Simulation summary

Within HSE06@PBE, CdZnS2 (P3m1) (+1% biaxial strain in the (10-10) plane) is found to have a calculated electronic band gap of 2.23 eV.